First-principles data

* Ba2 O6 Sn1 Ti1 in P4/mmm, +3% (001) biaxial strain: PBEsol cell volume per atom 14.0 Å^3/atom